First-principles data

Crystal	System	Functional	Remark	Result
Sn_Al at the Σ3 (111)[1-10] STGB in CsCl-type RhAl	solute coverage of one atom per 0.61 nm²	RPBE	not checked against measurements	solute binding energy at the most stable site relative to a substitutional site in bulk RhAl, negative if bound -0.72 eV
GaAs(110) with one OH on each surface Ga atom and one H on each surface As atom	C atom (in C2H6Al; bonded to 3 H and Al; one of 2 alike) of the adsorbed product of the step O-H* + AlMe3 → O-AlMe2* + CH4, adsorbed at a surface density of 0.74 × 10¹⁴ per cm²	PBEsol ΔSCF on r²SCAN+rVV10 geometries	its lab check passed, but had no case like this; the surface is metastable, as it has a lower form; the product may have lower forms	C 1s core-level binding energy (CLBE, from the surface's pre-adsorption vacuum level, aligned to one measured peak) 287.59 eV